First-principles data

Compound	Space group	Functional	Result
Mg<sub>23</sub>Ce<sub>6</sub>Sb	Fm-3m, No. 225	r2SCAN	mean Bader effective charge Q<sub>B</sub> of Ce 1.05 e; mean Bader effective charge Q<sub>B</sub> of Mg -0.20 e; mean Bader effective charge Q<sub>B</sub> of Sb -1.71 e
Zn<sub>2</sub>Pd<sub>5</sub>MgCa<sub>2</sub>	P4/mbm, No. 127	r2SCAN	mean Bader effective charge Q<sub>B</sub> of Ca 1.39 e; mean Bader effective charge Q<sub>B</sub> of Mg 1.54 e; mean Bader effective charge Q<sub>B</sub> of Pd -0.93 e; mean Bader effective charge Q<sub>B</sub> of Zn 0.17 e
YLaGe<sub>3</sub>	Cmcm, No. 63	r2SCAN	mean Bader effective charge Q<sub>B</sub> of La 1.44 e; mean Bader effective charge Q<sub>B</sub> of Y 1.58 e; mean Bader effective charge Q<sub>B</sub> of Ge -1.01 e
RhCuGa6	Cmmm	r2SCAN	mean Bader effective charge Q<sub>B</sub> of Rh -0.93 e; mean Bader effective charge Q<sub>B</sub> of Cu -0.20 e; mean Bader effective charge Q<sub>B</sub> of Ga 0.19 e